DFT results

substitutional F replacing O at the monoclinic HfO2 (100) twin boundary (most stable site, charge +1, one solute atom per 1.10 nm²) was studied in r²SCAN (remark: no finite-size charge correction), where its solute-to-nearest-Hf distance for the F solute equals 2.15 Å, its solute-to-nearest-O distance for the F solute equals 2.47 Å, its net atomic charge of the F solute (Bader) equals -0.81 e and its atomic volume of the F solute (Voronoi) equals 13.4 Å^3.